First-principles data

| compound | space group | system | functional | remark | result |
|---|---|---|---|---|---|
| pyrochlore Lu2V2O7 | Fd-3m | (110) surface, ending in LuVO3 over 2 O and, on the other side, ending in 2 O over LuV | r²SCAN | - | mean specific surface energy 1.20 J/m²; mean tensile surface stress τ (in-plane average) 1.8 N/m |
| spinel CuCr2S4(111) surface | - | terminated by half a layer of Cr over Cu | r²SCAN | - | surface energy per unit area 0.96 J/m² |
| Al2O3 | - | interstitial Ga diffusion, corundum, q = +1 | r²SCAN | this method missed its lab check | Em (3D) 1.84 eV |
| rhombohedral Ca4MnF10(01-15) surface | R-3m, rhombohedral | terminated by 5 F over Ca4Mn | r2SCAN+U | - | μ_loc (topmost Mn atoms) 4.32 μ_B |
| AlN | - | Ge-for-Al substitution adjacent to a C-for-N substitution (GeAl–CN) | r²SCAN | - | lowest energy found at a separation of 3.08 Å relative to the nearest-neighbor pair (charge state 0) 0.97 eV; lowest energy found at a separation of 3.64 Å relative to the nearest-neighbor pair (charge state 0) 0.99 eV; lowest energy found at a separation of 4.37 Å relative to the nearest-neighbor pair (charge state 0) 1.03 eV |
| tetragonal AgAlSiSe4 | I-4, tetragonal | Si on the Al site (SiAl) | r2SCAN+rVV10 with HSE06 band edges | further charges may be stable | (+/-) transition level above the valence band 2.08 eV; (+/-) transition level below the conduction band 0.86 eV |
| rhombohedral HoAu3Al7(10-11) surface | R-3c, rhombohedral | terminated by AuAl over Ho and, on the other side, terminated by Al over Al and AuAl | r²SCAN | - | mean specific surface energy 1.39 J/m²; mean tensile surface stress τ (in-plane average) 0.7 N/m |
| triclinic CuSnF6(032) surface | P-1, triclinic | terminated by 3 F over CuSn, from the bulk band edges | HSE06 | - | ionization potential (IP) 10.31 eV |
| α-As2Te3 | - | Ni-for-As substitution (NiAs), site 4i at 0.29 0 0.86 | HSE06 | - | (+/0) donor level above the valence band 0.06 eV; (+/0) donor level below the conduction band 0.68 eV; (0/-) acceptor level above the valence band 0.18 eV; (0/-) acceptor level below the conduction band 0.56 eV |
| orthorhombic Zn2SnO4 | Cmmm, orthorhombic | F-for-O substitution (FO), site 4j at 0 0.28 0.5, in the growth that favours it most | r2SCAN with HSE06 band edges | - | formation energy in the +1 charge state with the Fermi level at the valence band maximum -2.25 eV; formation energy in the 0 charge state with the Fermi level at the valence band maximum 0.22 eV |
| rhombohedral MgCdSe2 | R3m, rhombohedral | Al-for-Mg substitution (AlMg) | HSE06 | - | (+/0) donor level above the valence band 2.27 eV; (+/0) donor level below the conduction band 0.04 eV |
| rhombohedral LaY2Cu2Al7(10-11) surface | R-3m, rhombohedral | terminated by half a layer of La over Al | r²SCAN | - | isotropic surface stress f (tensile positive) 1.6 N/m |